Q: What does harmonic transition-state theory on optB88-vdW//rev-vdW-DF2 give for the reaction Al(CH3CH(CH2)CH3)2(Cp)* → Al(CH3CH(CH2)CH3)2* + (Cp)* on Al-terminated RuAl(100) (remark: the same calculation in rev-vdW-DF2 missed its lab check on barriers; an adsorbate's ring lies on the surface, and has nearly left its metal; no saddle, and the path may rise further)?
A: The log10 of the forward rate constant in s⁻¹ (200 °C) is 11.6, the log10 of the forward rate constant in s⁻¹ (300 °C) is 11.7 and the log10 of the forward rate constant in s⁻¹ (400 °C) is 11.8.

Task: estimate the harmonic transition-state theory on optB88-vdW//rev-vdW-DF2 result for the reaction Ru(acac)2(CO)2* → Ru(CH3C(O)CHC(CH2)O)(acac)(CO)2* + H* on Ru(10-15) (acac: acetylacetonate) (remark: the same calculation in rev-vdW-DF2 missed its lab check on barriers; the barrier may be far too high, as the path may not begin at the reactant's lowest pose).
Answer: log10 of the forward rate constant in s⁻¹ (200 °C) 8.1, log10 of the forward rate constant in s⁻¹ (300 °C) 8.8 and log10 of the forward rate constant in s⁻¹ (400 °C) 9.3

Q: What does harmonic transition-state theory on r²SCAN+rVV10//rev-vdW-DF2 give for the dissociation of adsorbed RhCl(PF3)2 into adsorbed Rh(PF3)2 and Cl on Cl-precovered Rh(211) (5.6 Cl atoms per nm²) (simulation cell of 1.78 nm² in the surface plane) (remark: the same calculation in rev-vdW-DF2 missed its lab check on clean surfaces' barriers; a bond is so stretched that an adsorbate may be little more than its pieces; an adsorbed state may be short-lived; it may split as it lands; the saddle has no imaginary mode on a rigid slab; the slab's lower magnetic state isn't used; may be too fast, as any rise to the separated fragments isn't counted)?
A: The log10 of the forward rate constant in s⁻¹ (200 °C) is 8.8, the log10 of the forward rate constant in s⁻¹ (300 °C) is 9.4 and the log10 of the forward rate constant in s⁻¹ (400 °C) is 9.9.

Q: What does harmonic transition-state theory on rev-vdW-DF2 give for the reaction Mo((CH3)3CN)2(N(CH3)2)2* → Mo((CH3)3CN)(N(CH3)2)2* + (CH3)3CN* on Mo/Si-terminated tetragonal MoSi2(110) (remark: this method missed its lab check on barriers)?
A: The log10 of the forward rate constant in s⁻¹ (200 °C) is 7.3, the log10 of the forward rate constant in s⁻¹ (300 °C) is 8.2, the log10 of the forward rate constant in s⁻¹ (400 °C) is 8.8, the log10 of the backward rate constant in s⁻¹ (300 °C, per site at unit coverages) is -9.0 and the log10 of the reaction probability per collision from the gas (300 °C) is 0.0.

Task: estimate the harmonic transition-state theory on r²SCAN+rVV10//rev-vdW-DF2 result for the reaction RhCl2* → RhCl* + Cl* on Al/Rh-terminated RhAl(110) precovered with 4.9 I per nm² (1.01 nm² cell) (remark: the same calculation in rev-vdW-DF2 missed its lab check on clean surfaces' barriers; the saddle has no imaginary mode on a rigid slab).
Answer: log10 of the forward rate constant in s⁻¹ (200 °C) 10.0, log10 of the forward rate constant in s⁻¹ (300 °C) 10.5, log10 of the forward rate constant in s⁻¹ (400 °C) 10.9 and log10 of the backward rate constant in s⁻¹ (300 °C, per site at unit coverages) 5.8

Task: estimate the harmonic transition-state theory on RPBE//rev-vdW-DF2 result for Ir(CH2CH)(acac)* → Ir(CH2CH)* + acac* on Ir(100) (acac: acetylacetonate).
Answer: log10 of the forward rate constant in s⁻¹ (200 °C) 6.2, log10 of the forward rate constant in s⁻¹ (300 °C) 7.6, log10 of the forward rate constant in s⁻¹ (400 °C) 8.5 and log10 of the backward rate constant in s⁻¹ (300 °C, per site at unit coverages) 6.5

Q: What does harmonic transition-state theory on optB88-vdW//rev-vdW-DF2 give for the reaction Hf(N(CH3)2)4(NH3)* → Hf(N(CH3)2)4(NH2)* + H* on Hf/N-terminated HfN(100) (remark: the same calculation in rev-vdW-DF2 missed its lab check on barriers; further bonds break past the saddle)?
A: The log10 of the forward rate constant in s⁻¹ (200 °C) is -0.8, the log10 of the forward rate constant in s⁻¹ (300 °C) is 1.6, the log10 of the forward rate constant in s⁻¹ (400 °C) is 3.3 and the log10 of the backward rate constant in s⁻¹ (300 °C, per site at unit coverages) is -17.4.

Task: estimate the harmonic transition-state theory on RPBE//rev-vdW-DF2 result for SiFI* → SiI* + F* on Si-terminated HfSi(210) (b < c < a).
Answer: log10 of the forward rate constant in s⁻¹ (200 °C) 8.2, log10 of the forward rate constant in s⁻¹ (300 °C) 9.0, log10 of the forward rate constant in s⁻¹ (400 °C) 9.6 and log10 of the backward rate constant in s⁻¹ (300 °C, per site at unit coverages) 6.4

Task: estimate the harmonic transition-state theory on rev-vdW-DF2 result for the elementary step ZrI4(ads) + SiI3(ads) → ZrI3(ads) + SiI4(ads) on Si-terminated ZrSi2(021) (c < a < b axis setting) (remark: this method missed its lab check on barriers; a lower path, on which other bonds change too, may exist; the barrier may be far too high, as the top wasn't joined to the reactant; no saddle, as the path falls straight to the products; further bonds break past the saddle).
Answer: log10 of the forward rate constant in s⁻¹ (200 °C, per site at unit coverages) 7.7, log10 of the forward rate constant in s⁻¹ (300 °C, per site at unit coverages) 8.5, log10 of the forward rate constant in s⁻¹ (400 °C, per site at unit coverages) 9.1 and log10 of the backward rate constant in s⁻¹ (300 °C, per site at unit coverages) 10.6

Q: What does harmonic transition-state theory on RPBE//rev-vdW-DF2 give for SiH2F(ads) → SiH2(ads) + F(ads) on NiSi(010) (Ni/Si termination, b < a < c) (remark: a bond is so stretched that an adsorbate may be little more than its pieces)?
A: The log10 of the forward rate constant in s⁻¹ (200 °C) is 8.4, the log10 of the forward rate constant in s⁻¹ (300 °C) is 9.1 and the log10 of the forward rate constant in s⁻¹ (400 °C) is 9.7.

Q: What does harmonic transition-state theory on rev-vdW-DF2 give for the reaction AlHF2* → AlHF* + F* on Al-terminated NiAl(100) (remark: this method missed its lab check on barriers)?
A: The log10 of the forward rate constant in s⁻¹ (200 °C) is 8.2, the log10 of the forward rate constant in s⁻¹ (300 °C) is 9.1, the log10 of the forward rate constant in s⁻¹ (400 °C) is 9.7, the log10 of the backward rate constant in s⁻¹ (300 °C, per site at unit coverages) is 7.5 and the log10 of the reaction probability per collision from the gas (300 °C) is 0.0.

Task: estimate the harmonic transition-state theory on rev-vdW-DF2 result for Si2Cl6(ads) → 2 SiCl3(ads) on NiSi2(111) (Si-terminated) with a preadsorbed Ni coverage of 15.6 nm⁻² (simulation cell of 1.15 nm² in the surface plane) (remark: this method missed its lab check on clean surfaces' barriers; only an estimate, as no saddle converged; further bonds break past the saddle).
Answer: log10 of the forward rate constant in s⁻¹ (200 °C) 10.0, log10 of the forward rate constant in s⁻¹ (300 °C) 10.4, log10 of the forward rate constant in s⁻¹ (400 °C) 10.7, log10 of the backward rate constant in s⁻¹ (300 °C, per site at unit coverages) -10.8 and log10 of the reaction probability per collision from the gas (300 °C) 0.0

Task: estimate the harmonic transition-state theory on optB88-vdW//rev-vdW-DF2 result for the reaction MoO2(acac)2* → MoO2(acac)* + acac* on Mo(110) precovered with 4.6 H per nm² (1.75 nm² cell, acac: acetylacetonate) (remark: the same calculation in rev-vdW-DF2 missed its lab check on clean surfaces' barriers; an adsorbed state may be short-lived; the barrier may be too high, as the path starts above the reactants' lowest state; only an estimate, as no saddle converged; may be too fast, as any rise to the separated fragments isn't counted; further bonds break past the saddle).
Answer: log10 of the forward rate constant in s⁻¹ (200 °C) 2.0, log10 of the forward rate constant in s⁻¹ (300 °C) 3.9 and log10 of the forward rate constant in s⁻¹ (400 °C) 5.3

Q: What does harmonic transition-state theory on RPBE//rev-vdW-DF2 give for the reaction vtms* → Si(CH3)2(CHCH2)* + CH3* on Al/Cu-terminated θ-CuAl2(101) (vtms: vinyltrimethylsilane, SiC5H12) (remark: the reactant is unbound in this method, so this means little)?
A: The log10 of the forward rate constant in s⁻¹ (200 °C) is -4.2, the log10 of the forward rate constant in s⁻¹ (300 °C) is -1.2 and the log10 of the forward rate constant in s⁻¹ (400 °C) is 0.9.

Q: What does harmonic transition-state theory on optB88-vdW//rev-vdW-DF2 give for the reaction Ti(C6H6)2* → Ti(cyclo[CCHCHCHCHCH])(C6H6)* + H* on Si-terminated C54-TiSi2(111) precovered with 13.2 H per nm² (simulation cell of 1.82 nm² in the surface plane) (remark: the same calculation in rev-vdW-DF2 missed its lab check on clean surfaces' barriers; the surface itself rearranges; the layer rearranges into a lower form than its reference; the layer has a lower arrangement that the search missed; counts from the reactant's rearranged layer; the search may have missed a lower arrangement of the layer; may include a further rebuilding of the surface; may be too fast, as any rise to the separated fragments isn't counted)?
A: The log10 of the forward rate constant in s⁻¹ (200 °C) is 2.7, the log10 of the forward rate constant in s⁻¹ (300 °C) is 4.3 and the log10 of the forward rate constant in s⁻¹ (400 °C) is 5.5.

Q: What does harmonic transition-state theory on RPBE//rev-vdW-DF2 give for acac elimination, SiIOC(CH3)(CHC(CH3)(O))* → acac* + SiI*, on Sc/Si-terminated ScSi(010) (c < a < b axis convention) (acac: acetylacetonate) (remark: close to its periodic image, so may depend on the cell's size; the path may rise further; the barrier may be far too high, as the path may not begin at the reactant's lowest pose; only an estimate, as no saddle converged; further bonds break past the saddle)?
A: The log10 of the forward rate constant in s⁻¹ (200 °C) is 2.9, the log10 of the forward rate constant in s⁻¹ (300 °C) is 4.6, the log10 of the forward rate constant in s⁻¹ (400 °C) is 5.8 and the log10 of the backward rate constant in s⁻¹ (300 °C, per site at unit coverages) is -4.7.

Task: estimate the harmonic transition-state theory on RPBE//rev-vdW-DF2 result for surface Co(CO)3(NO) splitting into Co(CO)3 and NO, all adsorbed, on Al/Co-terminated CoAl(110) precovered with 4.4 H per nm² (simulation cell of 0.91 nm² in the surface plane) (remark: the program warned about an electronic state; may be too fast, as any rise to the separated fragments isn't counted).
Answer: log10 of the forward rate constant in s⁻¹ (200 °C) 6.6, log10 of the forward rate constant in s⁻¹ (300 °C) 7.8, log10 of the forward rate constant in s⁻¹ (400 °C) 8.7 and log10 of the reaction probability per collision from the gas (300 °C, if the layer doesn't block it) -1.6

Q: What does harmonic transition-state theory on optB88-vdW//rev-vdW-DF2 give for the reaction SiHCl3* → SiCl3* + H* on Si-terminated MnP-type RhSi(011) (axes b < a < c) precovered with 3.8 CH2CHCH2 per nm² (1.58 nm² cell) (remark: the same calculation in rev-vdW-DF2 missed its lab check on clean surfaces' barriers; the layer has a lower arrangement that the search missed; the layer rearranges into a higher form than its reference, and a lower one may exist; may be too fast, as any rise to the separated fragments isn't counted; further bonds break past the saddle)?
A: The log10 of the forward rate constant in s⁻¹ (200 °C) is 8.2, the log10 of the forward rate constant in s⁻¹ (300 °C) is 8.8 and the log10 of the forward rate constant in s⁻¹ (400 °C) is 9.3.

Q: What does harmonic transition-state theory on r²SCAN+rVV10//rev-vdW-DF2 give for Ta(HI)NI3* → TaNI3* + HI* on TaN(10-11) (ε phase, N-term.) (remark: the same calculation in rev-vdW-DF2 missed its lab check on barriers; only an estimate, as no saddle converged)?
A: The log10 of the forward rate constant in s⁻¹ (200 °C) is 6.0, the log10 of the forward rate constant in s⁻¹ (300 °C) is 7.2, the log10 of the forward rate constant in s⁻¹ (400 °C) is 8.1 and the log10 of the backward rate constant in s⁻¹ (300 °C, per site at unit coverages) is -2.3.

Task: estimate the harmonic transition-state theory on rev-vdW-DF2 result for the reaction AlI4* → AlI3* + I* on Al/Cu-terminated η2-CuAl(001) (axes b < c < a) (remark: this method missed its lab check on barriers).
Answer: log10 of the forward rate constant in s⁻¹ (200 °C) 11.7, log10 of the forward rate constant in s⁻¹ (300 °C) 11.8, log10 of the forward rate constant in s⁻¹ (400 °C) 11.8 and log10 of the backward rate constant in s⁻¹ (300 °C, per site at unit coverages) 11.1

Q: What does harmonic transition-state theory on RPBE//rev-vdW-DF2 give for the reaction (EtCp)* → cyclo[C(CHCH3)CHCHCHCH]* + H* on Al-terminated Ni2Al3(10-11)?
A: The log10 of the forward rate constant in s⁻¹ (200 °C) is 2.6, the log10 of the forward rate constant in s⁻¹ (300 °C) is 4.4, the log10 of the forward rate constant in s⁻¹ (400 °C) is 5.7 and the log10 of the backward rate constant in s⁻¹ (300 °C, per site at unit coverages) is 1.3.

Q: What does harmonic transition-state theory on rev-vdW-DF2 give for CCHCHCHO* + O* → CCHCHCO* + OH* on Pt(111) (remark: this method missed its lab check on barriers)?
A: The log10 of the forward rate constant in s⁻¹ (200 °C, per site at unit coverages) is 1.6, the log10 of the forward rate constant in s⁻¹ (300 °C, per site at unit coverages) is 3.6, the log10 of the forward rate constant in s⁻¹ (400 °C, per site at unit coverages) is 4.9 and the log10 of the backward rate constant in s⁻¹ (300 °C, per site at unit coverages) is -1.1.

Q: What does harmonic transition-state theory on r²SCAN+rVV10//rev-vdW-DF2 give for H loss from SiH3CH3* to give SiH2CH3* and H* on the Si-terminated (111) facet of CoSi2 already carrying 9.9 Cl adatoms per nm² (simulation cell of 1.12 nm² in the surface plane) (remark: the same calculation in rev-vdW-DF2 missed its lab check on clean surfaces' barriers; the surface itself rearranges; the layer has a lower arrangement that the search missed; the layer rearranges into a higher form than its reference, and a lower one may exist; may include a further rebuilding of the surface)?
A: The log10 of the forward rate constant in s⁻¹ (200 °C) is -13.3, the log10 of the forward rate constant in s⁻¹ (300 °C) is -9.1 and the log10 of the forward rate constant in s⁻¹ (400 °C) is -6.2.

Q: What does harmonic transition-state theory on optB88-vdW//rev-vdW-DF2 give for the reaction ZrCpCl3* → Zr(cyclo[CCHCHCHCH])Cl3* + H* on Al-terminated D023-ZrAl3(110) (remark: the same calculation in rev-vdW-DF2 missed its lab check on barriers; further bonds break past the saddle)?
A: The log10 of the forward rate constant in s⁻¹ (200 °C) is 4.1, the log10 of the forward rate constant in s⁻¹ (300 °C) is 5.5, the log10 of the forward rate constant in s⁻¹ (400 °C) is 6.6, the log10 of the backward rate constant in s⁻¹ (300 °C, per site at unit coverages) is 2.9 and the log10 of the reaction probability per collision from the gas (300 °C) is 0.0.